Calculated properties

formula & symmetry & case & theory & remark & result \\
\hline
CaPtCu2 intermetallic & R3m, no. 160 & - & PET-OMat-S (machine-learned potential) & - & Hill shear modulus 26.60 GPa; aggregate Young's modulus Y (VRH) 69.43 GPa; elastic stiffness constant C11 143.9 GPa; elastic stiffness constant C12 56.43 GPa; elastic stiffness constant C13 17.64 GPa; elastic stiffness constant C33 89.99 GPa \\
PbSi6C7 & R3m & - & PBEsol & - & Hill shear modulus 149.3 GPa; aggregate Young's modulus Y (VRH) 357.4 GPa; elastic stiffness constant C11 419.2 GPa; elastic stiffness constant C12 102.3 GPa; elastic stiffness constant C13 60.43 GPa; elastic stiffness constant C33 484.6 GPa \\
lithium iridium telluride (LiIrTe2) & P-3m1, no. 164 & - & PBEsol & - & Hill shear modulus 37.21 GPa; aggregate Young's modulus Y (VRH) 91.02 GPa; elastic stiffness constant C11 156.8 GPa; elastic stiffness constant C12 54.44 GPa; elastic stiffness constant C13 33.54 GPa; elastic stiffness constant C33 44.20 GPa \\
K4Rb2Au4BrCl & I-4m2 & - & PET-OMat-S (machine-learned potential) & - & Hill shear modulus 7.21 GPa; aggregate Young's modulus Y (VRH) 18.50 GPa; maximum zone-centre vibrational frequency of the computational cell 132.5 1/cm; E_mix (ref. Rb6Au4BrCl and K6Au4BrCl, both I4/mmm) 1.641 meV/atom; Poisson's ratio ν_H in the Hill approximation 0.283; speed of sound (longitudinal, polycrystalline) 2.164 km s⁻¹ \\
yttrium hafnium zirconium nitride (Y4HfZrN6) & C2/m, no. 12 & - & MACE-MPA-0 (machine-learned potential) & - & Hill shear modulus 129.0 GPa; aggregate Young's modulus Y (VRH) 313.9 GPa; maximum zone-centre vibrational frequency of the computational cell 536.3 1/cm; E_mix (ref. Y2HfN3 and Y2ZrN3, both Immm) -0.960 meV/atom; Poisson's ratio ν_H in the Hill approximation 0.217; speed of sound (longitudinal, polycrystalline) 7.054 km s⁻¹ \\
Sr2SeF2 & I4/mmm, no. 139 & - & PBEsol & - & Hill shear modulus 24.82 GPa; aggregate Young's modulus Y (VRH) 64.70 GPa; elastic stiffness constant C11 115.5 GPa; elastic stiffness constant C12 20.21 GPa; elastic stiffness constant C13 30.21 GPa \\
BaPtZnIn intermetallic & R3m, no. 160 & - & PET-OMAD-S (machine-learned potential) & - & Hill shear modulus 14.12 GPa; aggregate Young's modulus Y (VRH) 38.78 GPa; elastic stiffness constant C11 89.58 GPa; elastic stiffness constant C12 59.70 GPa; elastic stiffness constant C13 30.52 GPa; elastic stiffness constant C33 60.50 GPa \\
Ba3CaN2O & P4/mmm & - & SevenNet-0 (machine-learned potential) & doubtful: the cell is unstable against strain in DFT & Hill shear modulus 20.51 GPa; aggregate Young's modulus Y (VRH) 54.69 GPa; elastic stiffness constant C11 76.91 GPa; elastic stiffness constant C12 37.96 GPa; elastic stiffness constant C13 42.96 GPa; elastic stiffness constant C33 94.14 GPa \\
AlGaPBi & Cc & - & PET-MAD-S 1.6 (machine-learned potential) & - & Hill shear modulus 34.09 GPa; aggregate Young's modulus Y (VRH) 85.61 GPa; maximum zone-centre vibrational frequency of the computational cell 407.6 1/cm; E_mix (ref. Al2PBi and Ga2PBi, both I-42d) 1.852 meV/atom; Poisson's ratio ν_H in the Hill approximation 0.256; speed of sound (longitudinal, polycrystalline) 4.354 km s⁻¹ \\
CsCl-type ruthenium monosilicide & - & - & PET-OMAD-S (machine-learned potential) & - & Hill shear modulus 113.6 GPa; aggregate Young's modulus Y (VRH) 295.8 GPa; elastic stiffness constant C11 455.3 GPa; elastic stiffness constant C12 146.8 GPa; elastic stiffness constant C44 92.35 GPa; Poisson's ratio ν_H in the Hill approximation 0.302 \\
Mg2Cu3Zn3 & Amm2 & - & PET-MAD-S 1.6 (machine-learned potential) & - & Hill shear modulus 44.59 GPa; aggregate Young's modulus Y (VRH) 114.5 GPa; Poisson's ratio ν_H in the Hill approximation 0.284; speed of sound (longitudinal, polycrystalline) 4.820 km s⁻¹; v_t (polycrystal) 2.650 km s⁻¹; elastic Debye temperature θ_D 362.9 K \\
Ag2Ge4Sb5As & Cm, no. 8 & - & SevenNet-0 (machine-learned potential) & - & Hill shear modulus 4.75 GPa; aggregate Young's modulus Y (VRH) 13.74 GPa; Poisson's ratio ν_H in the Hill approximation 0.445; speed of sound (longitudinal, polycrystalline) 2.965 km s⁻¹; v_t (polycrystal) 0.932 km s⁻¹; elastic Debye temperature θ_D 101.6 K \\
lanthanum yttrium copper oxide (LaYCu2O4) & P-6m2, no. 187 & 2 + 2 superlattice & PBEsol & - & Hill shear modulus 28.16 GPa; aggregate Young's modulus Y (VRH) 78.24 GPa; Poisson's ratio ν_H in the Hill approximation 0.389 \\
RhPt2Zn intermetallic & I-4m2, no. 119 & - & PET-OMat-S (machine-learned potential) & - & Hill shear modulus 68.10 GPa; aggregate Young's modulus Y (VRH) 184.0 GPa; elastic stiffness constant C11 267.9 GPa; elastic stiffness constant C12 173.4 GPa; elastic stiffness constant C13 177.3 GPa; elastic stiffness constant C33 264.2 GPa \\
TiOs2Pb intermetallic & Fm-3m, no. 225 & - & HISS & - & Hill shear modulus 131.1 GPa; aggregate Young's modulus Y (VRH) 337.3 GPa; elastic stiffness constant C11 425.3 GPa; elastic stiffness constant C12 182.8 GPa; elastic stiffness constant C44 138.0 GPa; Poisson's ratio ν_H in the Hill approximation 0.287 \\
PbSn3Te4 & Cmmm & - & MACE-MPA-0 (machine-learned potential) & - & Hill shear modulus 20.46 GPa; aggregate Young's modulus Y (VRH) 51.95 GPa; Poisson's ratio ν_H in the Hill approximation 0.270; speed of sound (longitudinal, polycrystalline) 3.119 km s⁻¹; v_t (polycrystal) 1.752 km s⁻¹; elastic Debye temperature θ_D 180.2 K \\